r2SCAN with HSE06 band edges gives interstitial Ti in Al7BN8 (Cm) (an ordered alloy, with the pure elements as reservoirs) (remark: a lower state may be missing; the guest may have taken a host atom's site; not checked against measurements) a formation energy with Fermi level in mid gap of 1.24 eV and a most stable charge with Fermi level in mid gap of 2 e. DFT-r2SCAN predicts that an O atom (bonded to 2 Ga and 1 Zn at 1.86 to 1.93 Å) in amorphous Ga-Zn-O with Ga:Zn = 5:1 (defect-free, melt-quenched sample 7) (remark: such values missed their lab check; a learned potential made the glass) has a quadrupole coupling C_Q of ¹⁷O of 5.48 MHz and a field-gradient asymmetry η of 0.30.